DFT results

formula; case; theory; remark; C_Q(¹⁷O) [MHz]
InGaZnO4 in a low-density amorphous state at 5.24 g/cm³; O atom (bonded to 2 In and 1 Ga at 1.85 to 2.14 Å), melt-quench model no. 4, without defects; r2SCAN with semicore states; "such values missed their lab check; a learned potential made the glass; the sign means little, as η is near 1"; -3.33